Calculated properties

portlandite hydrated lime, n-type conduction / HSE06 + SOC / Seebeck coefficient S at T = 900 K and doping concentration 1e+18 cm⁻³ -546 uV/K / Seebeck coefficient S at T = 900 K and doping concentration 1e+19 cm⁻³ -349 uV/K / Seebeck coefficient S at T = 900 K and doping concentration 1e+20 cm⁻³ -165 uV/K